Calculated properties

| formula | symmetry | method | remark | mixing energy relative to Sc3InN4 and Sc3AlN4 in the P21/m structure [meV per atom] |
|---|---|---|---|---|
| Sc6AlInN8 | Pm | LDA | doubtful: it includes the strain energy of another functional's geometry | 15.60 |